Computed values

amorphous InZnO_x (In/Zn = 5/1), O atom (bonded to 3 In; 3.01 Å from the defect) at an O vacancy with one H 3.7 Å away (charge -1; as H on metal; the missing O was bonded to 3 In; the metals nearest to the vacant site are In at 1.9 Å, In at 2.0 Å, In at 2.4 Å, In at 2.7 Å and Zn at 4.0 Å); r2SCAN (remark: not checked against measurements; a learned potential made the glass; the structure isn't a minimum in HSE06; it may ionize in a larger cell; metals trap two of the electrons, and in HSE06 such forms are almost never as stable as charge +1; without the cell's charged background, about 0.2 eV higher per unit of positive charge; with the core hole its sign may differ); initial-state O 1s binding-energy shift (relative to its element's mean in the defect-free film): -0.33 eV; initial-state O 1s binding-energy shift (relative to the same atom without the defect): 0.02 eV
V_O near the interface of SiO2 on Si0.75Ge0.25(001), Si0.75Ge0.25 lattice-matched in plane to Si, 0.4 Å from interface 1 in a-SiO2, coordinated by 2 Si; HISS (remark: one site in one model; one charge is only metastable; the same calculation in HSE06 missed its lab check); transition level above valence band of Si0.75Ge0.25 (+2/0): -1.27 eV; transition level above valence band of Si0.75Ge0.25 (+1/0): -2.60 eV
GaAl3P4 [P-43m], Sb on Ga's site, an ordered alloy; DD-RSH-CAM; emission width at 300 K (hole capture at charge +1): 0.28 eV
tin diffusion along the Σ5 (210)[001] symmetric tilt grain boundary in fcc rhodium; r2SCAN (remark: this method missed its lab check); energy of the substitutional Sn above the most stable state of Sn there: 0.00 eV; energy of the pair of substitutional Sn and a vacancy on Rh sites above the most stable state of Sn there: 0.42 eV; energy of the Sn interstitial or interstitialcy above the most stable state of Sn there: 1.11 eV
solid Al2Ni(acac)4(OiPr)4, molecular crystal, space group Ccce, 2 formula units per primitive cell; rev-vdW-DF2; density: 1.316 g/cm³; shortest lattice constant: 14.418 Å; middle lattice constant: 15.062 Å; longest lattice constant: 17.323 Å
interstitial H near the interface of amorphous SiO2 on monolayer MoS2, 7.7 Å into the amorphous SiO2 from interface 2, bonded to 1 O at charge +1, bonded to 1 Si at charge -1; HSE06+D3(BJ) (remark: one site in one model; this method missed its lab check; includes rebonding); mass-weighted displacement ΔQ between the charge states (+1/-1): 12.6 amu^½ Å
amorphous In-Ga oxide (In:Ga = 1:5), Ga atom (bonded to 5 O; 2.92 Å from the defect) at interstitial H (charge -1; as H on metal; nearest metals Ga at 1.6 Å, Ga at 2.3 Å, Ga at 2.4 Å, Ga at 2.9 Å and In at 3.2 Å); r2SCAN (remark: such values missed their lab check; a learned potential made the glass; usually not the lowest form at this charge); quadrupole coupling C_Q of ⁷¹Ga: 15.9 MHz; field-gradient asymmetry η: 0.47
zinc(II) oxide [P6_3mc, No. 186], B4 structure, uniaxial strain εzz with z ⊥ (11-20), εxx = εyy = 0; r2SCAN (remark: past the first instability in r2SCAN); lowest phonon frequency (over a small supercell's wavevectors without the translations, negative if imaginary, at 21% tensile strain): -0.85 THz
polar orthorhombic (Pca21) ZrO2 with Al on 6.25% of the cation sites and H on 3.12% of the anion sites, σ = 0, Zr30Al2O62H2 SQS (one configuration), monodomain, direction 1 = longest axis, direction 3 = +P defined from the fluorite structure; r2SCAN (remark: not checked against measurements); piezoelectric constant e33: -1.79 C/m²; piezoelectric constant e31: -1.85 C/m²; piezoelectric constant e32: -1.82 C/m²; piezoelectric constant e15: -0.29 C/m²; piezoelectric constant e24: 0.77 C/m²
ferroelectric orthorhombic zirconium oxide, iron interstitial defect (Fe_i); r2SCAN with HSE06 band edges (remark: a lower state may be missing; less sure for a partly filled d or f shell; an unsure finite-size correction; the carriers may be the host's own; a charge may not be stable; the host's gap may be too narrow); transition level above valence band (+5/+4): 0.49 eV; transition level below conduction band (+5/+4): 5.00 eV
O interstitial near the Ge(001) interface with Al2O3, 0.5 Å into the Ge from interface 2, the lower (001) face of Ge against Al2O3, bonded to 3 Ge at charge 0, bonded to 1 Al + 2 Ge at charge -2; HISS (remark: one site in one model; shallow levels aren't counted); stable charge across the gap of Ge: 0.00 e
a 5-layer stack of InSe in AbbA BccB CaaC AbbA CaaC stacking, sites lettered from the bottom, anions in capitals; rev-vdW-DF2 with spin-orbit coupling (remark: not checked against measurements); valence band maximum relative to the vacuum above (at 0.12 of the way from Γ to K): -5.558 eV; share of the valence band maximum on layer 1 from the bottom: 11 %; share of the valence band maximum on layer 2 from the bottom: 24 %; share of the valence band maximum on layer 3 from the bottom: 30 %; share of the valence band maximum on layer 4 from the bottom: 24 %; share of the valence band maximum on layer 5 from the bottom: 12 %
the gas-phase protolysis IrCl(CO)3 + (CH3)3CNH2 → Ir((CH3)3CNH)(CO)3 + HCl; collision-limit rate theory on r2SCAN-D4//ωB97X-D3(BJ) (remark: the same calculation in ωB97M-V missed its lab check on rates; no saddle was found, and the real rate may be far lower); log10 of an upper bound on the rate constant in cm³ molecule⁻¹ s⁻¹ (100 °C, high-pressure limit): -22.2; log10 of an upper bound on the rate constant in cm³ molecule⁻¹ s⁻¹ (200 °C, high-pressure limit): -19.9; log10 of an upper bound on the rate constant in cm³ molecule⁻¹ s⁻¹ (300 °C, high-pressure limit): -18.3; log10 of an upper bound on the rate constant in cm³ molecule⁻¹ s⁻¹ (400 °C, high-pressure limit): -17.2
gas-phase reaction Mo(N(CH3)2)4 + C6H5OH → Mo(OC6H5)(N(CH3)2)3 + HN(CH3)2, second reactant: a molecular model of a phenolic hydroxyl; surface modeled: an oxidised carbon mask, or a resist; transition-state theory with Eckart tunneling on r2SCAN-D4//ωB97X-D3(BJ) (remark: not checked against measurements; overstated, as the saddle lies below the reactants); log10 of the rate constant in cm³ molecule⁻¹ s⁻¹ (100 °C, high-pressure limit): -13.2; log10 of the rate constant in cm³ molecule⁻¹ s⁻¹ (200 °C, high-pressure limit): -13.7; log10 of the rate constant in cm³ molecule⁻¹ s⁻¹ (300 °C, high-pressure limit): -14.0; log10 of the rate constant in cm³ molecule⁻¹ s⁻¹ (400 °C, high-pressure limit): -14.3
Si(100)-(2×1)-H phase with all dimers doubly occupied as H–Si–Si–H, band of the C-C stretch of CH bonded to two C and Hf (mixed with the bend of CH bonded to two C and Hf; C-C stretch of CH3 bonded to C; the 3rd highest in wavenumber of 3 such; one mode per cell) at the reacting site after the step Si-H* + Hf(MeCp)2Me(OMe) → Si-Hf(MeCp)2(OMe)* + CH4, 1.2 nm² surface cell; PBEsol (remark: not checked against measurements; the product may have lower forms); infrared intensity (per cell, field normal to the surface): 0.0 km/mol
In-Ga-Zn oxide (amorphous, 10:1:1 metal atomic ratio), O atom (bonded to 2 In, 1 Ga and 1 Zn at 1.84 to 2.27 Å), no defects, quench #5; LAK on r2SCAN geometries (remark: such values missed their lab check; a learned potential made the glass); quadrupole coupling C_Q of ¹⁷O: -3.38 MHz
cubic diamond (carbon), substitutional sulfur atom neighboring a substitutional oxygen atom (S_C–O_C), charge +1, spin 1/2, about Cs symmetry, nucleus: C with 4 C at 1.53 to 1.55 Å, 2.34 Å from the atom with the most spin; PBEsol on HSE06 geometries; isotropic ¹³C hyperfine coupling a: 18.1 MHz; axial ¹³C hyperfine coupling b (A∥ = a + 2b): 2.43 MHz; net spin on the atom (in its Voronoi cell): 0.021 electrons
gaseous Al(SH)2, name: bis(sulfanyl)aluminium; binary-encounter-Bethe (BEB) theory on G0W0 levels//ωB97X-D3(BJ) (remark: not checked against measurements); electron-impact ionization rate coefficient (Maxwellian electrons, kT = 2 eV): 6.6e-16 m³/s; electron-impact ionization rate coefficient (Maxwellian electrons, kT = 3 eV): 4.5e-15 m³/s; electron-impact ionization rate coefficient (Maxwellian electrons, kT = 5 eV): 2.5e-14 m³/s; electron-impact ionization rate coefficient (Maxwellian electrons, kT = 10 eV): 1.1e-13 m³/s
single Ge adatom on NH-covered TiN(111) (θ_NH = 1 ML, occupying the next N layer's sites); RPBE (remark: not checked against measurements; an idealized termination); adsorption energy from the free atom (negative if bound): -2.499 eV
NH2/NH-terminated β-Si3N4(0001) (6.0 NH2 nm⁻², 6.0 NH nm⁻²), band of the bend of NH bonded to two Si (the higher in wavenumber of 2 such; 2 modes per cell) at the reacting site before the step N-H* + MoF6 → N-MoF5* + HF, 1.5 nm² surface cell; r2SCAN+rVV10 (remark: not checked against measurements; other bonds also changed, which the equation doesn't show); infrared intensity (per cell, field normal to the surface): 30 km/mol
polar orthorhombic (Pca21) Hf0.5Zr0.5O2 with Y on 3.12% of the cation sites and H on 1.56% of the anion sites, zero stress, single Zr16Hf15YO63H SQS, homogeneous polarization switching via the tetragonal phase; HSE06 on r2SCAN+rVV10 geometries; calculated band gap (at the transition state): 5.80 eV
N on O's site with added F near the interface of amorphous SiO2 on amorphous InGaZnO4, 6.5 Å into the amorphous InGaZnO4 from interface 1; HSE06 (remark: one site in one model; its depth differs with its charge); net spin moment (charge state -2): 0.00 μB
a single W adatom on bare GaAs(110), including any reaction with the surface; rev-vdW-DF2 (remark: the same calculation in r2SCAN+rVV10 missed its lab check; may include a change of the surface itself; an atom lies within the surface; it reacts with the surface, and a lower structure may well be missing); binding energy against the free atom (positive if bound): 5.56 eV
an extra Ag atom in amorphous Al2O3, charge +1, mean over cells; r2SCAN+rVV10 on r2SCAN geometries (remark: not checked against measurements; a learned potential made the glass; a lower path may be missing; the glass settles at the lowest site, which raises the barrier); barrier to migrate 10 Å from its lowest site: 2.53 eV